Calculated properties

DFT (PBEsol) predicts that cubic Cd$_{2}$RbCsBr$_{6}$ (space group Fm$\bar{3}$m) (remark: doubtful: the cell and its end members may not have kept one structure) has an energy of mixing from CsCdBr3 and RbCdBr3 in the Pm-3m structure of 0.134 meV/atom.